r2SCAN run on amorphous oxide of In and Ga in the atomic ratio 3:1, In atom (bonded to 6 O at 2.10 to 2.22 Å), defect-free, melt-quenched sample 8 (remark: such values missed their lab check, which had only other elements; a learned potential made the glass) finished: ¹¹⁵In NMR quadrupolar coupling parameter C_Q = 133 MHz, EFG asymmetry parameter η = 0.32
r2SCAN run on amorphous In-Ga-Zn oxide (In:Ga:Zn = 3:1:1), In atom (bonded to 6 O; 3.51 Å from the defect) at an O vacancy holding one H (charge -1; as H on metal; the missing O was bonded to 2 In, 1 Ga and 1 Zn; nearest metals Zn at 2.0 Å, Ga at 2.1 Å, In at 2.3 Å, In at 2.5 Å and In at 3.2 Å) (remark: such values missed their lab check, which had only other elements; a learned potential made the glass; it may ionize in a larger cell; metals trap two of the electrons, and in HSE06 such forms are almost never as stable as charge +1) finished: ¹¹⁵In NMR quadrupolar coupling parameter C_Q = 236 MHz, EFG asymmetry parameter η = 0.72
HSE06 on r2SCAN geometries run on amorphous oxide of In and Zn in the atomic ratio 1:1, In atom (bonded to 4 O and 1 H; to 5 O without the defect; 1.82 Å from the defect) at an O vacancy holding one H (charge +1; as H on metal; the missing O was bonded to 1 In and 2 Zn; nearest metals Zn at 1.8 Å, In at 2.1 Å, Zn at 2.4 Å, Zn at 3.4 Å and Zn at 3.5 Å) (remark: such values missed their lab check, which had only other elements; a learned potential made the glass; the structure isn't a minimum in HSE06) finished: ¹¹⁵In NMR quadrupolar coupling parameter C_Q = 292 MHz
LAK on r2SCAN geometries run on a-InGaZnO (In:Ga:Zn = 10:1:1), In atom (bonded to 5 O; 3.96 Å from the defect) at an O vacancy holding one H (charge +1; as H on metal; the missing O was bonded to 3 In and 1 Ga; nearest metals Ga at 1.9 Å, In at 2.3 Å, In at 2.5 Å, In at 2.8 Å and In at 3.5 Å) (remark: such values missed their lab check, which had only other elements; a learned potential made the glass) finished: ¹¹⁵In NMR quadrupolar coupling parameter C_Q = 227 MHz
HSE06 on r2SCAN geometries run on a-InGaZnO (In:Ga:Zn = 1:1:2), In atom (bonded to 5 O at 2.07 to 2.28 Å), defect-free, melt-quenched sample 7 (remark: such values missed their lab check, which had only other elements; a learned potential made the glass) finished: ¹¹⁵In NMR quadrupolar coupling parameter C_Q = 297 MHz
HSE06 on r2SCAN geometries run on amorphous oxide of In and Ga in the atomic ratio 1:1, In atom (with a share of the trapped electrons; neighbours O at 2.04, 2.17, 2.22 and 2.44 Å; nearest metal Ga at 2.79 Å; 1.78 Å from the defect) at an O vacancy with one H 4.3 Å away (charge -1; as H on metal; the missing O was bonded to 1 In and 2 Ga; the metals nearest to the vacant site are Ga at 1.6 Å, Ga at 1.7 Å, In at 1.8 Å, Ga at 2.7 Å and Ga at 4.2 Å) (remark: such values missed their lab check, which had only other elements; a learned potential made the glass; metals trap two of the electrons, and in HSE06 such forms are almost never as stable as charge +1) finished: ¹¹⁵In NMR quadrupolar coupling parameter C_Q = 248 MHz, EFG asymmetry parameter η = 0.60
HSE06 on r2SCAN geometries run on In₂O₃ with an amorphous structure, In atom (bonded to 7 O; 3.65 Å from the defect) at an O vacancy with one H 2.1 Å away (charge -1; as H on metal; the missing O was bonded to 3 In; the metals nearest to the vacant site are In at 1.6 Å, In at 1.8 Å, In at 2.1 Å, In at 3.6 Å and In at 3.8 Å) (remark: such values missed their lab check, which had only other elements; a learned potential made the glass; it may ionize in a larger cell; metals trap two of the electrons, and in HSE06 such forms are almost never as stable as charge +1) finished: ¹¹⁵In NMR quadrupolar coupling parameter C_Q = 110 MHz
HSE06 on r2SCAN geometries run on a-InGaZnO (In:Ga:Zn = 2:1:1), In atom (with a share of the trapped electrons; neighbours O at 2.17, 2.18, 2.20, 2.37 and 2.37 Å; nearest metal In at 2.86 Å; 2.74 Å from the defect) at interstitial H (charge -1; as a hydroxyl; nearest metals Zn at 2.6 Å, Ga at 2.7 Å, In at 2.7 Å, In at 2.7 Å and Zn at 3.1 Å) (remark: such values missed their lab check, which had only other elements; a learned potential made the glass; it may ionize in a larger cell; metals trap two of the electrons, and in HSE06 such forms are almost never as stable as charge +1) finished: ¹¹⁵In NMR quadrupolar coupling parameter C_Q = 211 MHz, EFG asymmetry parameter η = 0.73
r2SCAN run on amorphous In-Zn oxide (In:Zn = 2:1), In atom (bonded to 5 O; 3.85 Å from the defect) at an O vacancy holding two H (charge +2; as one H on metal and a hydroxyl; the missing O was bonded to 1 In and 2 Zn; nearest metals Zn at 1.7 Å, In at 2.1 Å, Zn at 2.5 Å, In at 3.4 Å and In at 3.5 Å) (remark: such values missed their lab check, which had only other elements; a learned potential made the glass) finished: ¹¹⁵In NMR quadrupolar coupling parameter C_Q = -194 MHz, EFG asymmetry parameter η = 0.50
HSE06 on r2SCAN geometries run on a-InGaZnO (In:Ga:Zn = 2:3:1), In atom (neighbours O at 2.08, 2.10 and 2.11 Å; H at 1.77 and 2.19 Å; nearest metal Ga at 3.19 Å; 1.77 Å from the defect) at an O vacancy holding two H (charge 0; as two H on metals; the missing O was bonded to 1 In and 2 Ga; nearest metals In at 1.9 Å, Ga at 2.0 Å, Ga at 2.5 Å, Ga at 3.2 Å and Ga at 3.6 Å) (remark: such values missed their lab check, which had only other elements; a learned potential made the glass; includes a lasting rearrangement of the glass) finished: ¹¹⁵In NMR quadrupolar coupling parameter C_Q = -271 MHz, EFG asymmetry parameter η = 0.33
HSE06 on r2SCAN geometries run on amorphous oxide of In and Zn in the atomic ratio 5:1, In atom (bonded to 5 O at 2.00 to 2.21 Å), defect-free, melt-quenched sample 6 (remark: such values missed their lab check, which had only other elements; a learned potential made the glass) finished: ¹¹⁵In NMR quadrupolar coupling parameter C_Q = 346 MHz
r2SCAN run on amorphous oxide of In and Ga in the atomic ratio 2:1, In atom (bonded to 6 O at 2.12 to 2.57 Å), defect-free, melt-quenched sample 4 (remark: such values missed their lab check, which had only other elements; a learned potential made the glass) finished: ¹¹⁵In NMR quadrupolar coupling parameter C_Q = 188 MHz, EFG asymmetry parameter η = 0.79